compound  system  theory  Sb–F distance (center to ligand) [Å]  distance between Sb and Br [Å]  θ_min(Br–Sb–F) [°]  largest bromine–antimony–fluorine bond angle [°]  angle subtended at Sb by two F atoms [°]
gaseous SbF2Br⁺  doublet, cation of: bromodifluoroantimony  ωB97X-D3(BJ)  1.863  2.769  83  90  95